compound, space group, system, theory, remark, result
Ga₄CoRu₂Sc, R-3m, -, HSE06, -, calculated band gap E_g 0.00 eV
MgIn5O8, F-43m, -, SevenNet-0 (machine-learned potential), -, formation enthalpy -1.69 eV per atom
Ga₂Cu₃NiHf₂, P3m1, -, MACE-MPA-0 (machine-learned potential), -, atomic volume 15.0 Å^3/atom
Se₂Cl, C2/m, "substitutional Te impurity at the Se site (3-fold site), 1 in 24", r2SCAN+D4+SOC, doubtful: it includes the strain energy of another functional's geometry, ΔE_sub -0.23 eV
Cu₂USr₂S₅ (0 1 0), C2/m, 3.9 Å film, PBEsol, -, E_surf 0.71 J/m2
CuHg2GaTe4, I-4, "neutral Te-on-Hg antisite (site 1 of 2), 32-atom cell, from the pure elements", AM05, doubtful: it includes the strain energy of another functional's geometry, formation energy 1.60 eV
manganese disulfide, -, 2D sheet, r2SCAN, -, calculated maximum bandgap in the neighbourhood of the Fermi energy 0.627 eV; calculated energy of the lowest unoccupied state relative to the highest occupied state 0.627 eV
Hg₆TeS₅, P1, -, r2SCAN, doubtful: it includes the strain energy of another functional's geometry, ΔE_mix vs. P3221 HgTe and P3221 HgS 16.52 meV/atom